When a Ti–As defect pair (Ti_Si–As_Si) in 4H-SiC (4H polytype, charge 0, spin 1/2, on the hexagonal site of Si and the quasi-cubic site of Si, about Cs symmetry, nucleus: C with 2 Si at 1.86 Å, 1 As at 1.89 Å and 1 Ti at 2.13 Å, 2.13 Å from the atom with the most spin) is calculated with r2SCAN on HSE06 geometries (remark: in a test radical the isotropic part was over 25% off the all-electron value), the ¹³C Fermi contact term a is -10.3 MHz and the b(¹³C) (where A∥ = a + 2b) is 0.94 MHz.
When Cd on C's site in C (space group Fd-3m) (charge -1, spin 1/2, about C3v symmetry, nucleus: C with 3 C at 1.49 Å and 1 Cd at 1.94 Å, with the most spin) is calculated with PBEsol on HSE06 geometries (remark: a mean over unlike nuclei or directions), the ¹³C Fermi contact term a is 30.9 MHz, the b(¹³C) (where A∥ = a + 2b) is 39.3 MHz and the integrated spin magnetization in the atom's Voronoi volume is 0.317 electrons.